[a calculation of effective masses (r²SCAN on HSE06's structure, without spin-orbit coupling)] pyrochlore bismuth pyrotitanate: absolute CBM offset between spin channels = 0.00 eV, vertical energy gap from the conduction band edge to the next band up = 0.00 eV, minimum VB1–VB2 splitting over states near the VBM = 0.00 eV, mh* along the lightest direction = 3.93 m₀, hole effective mass in the heaviest direction = 3.93 m₀, magnitude of the exchange splitting of the valence band edge = 0.00 eV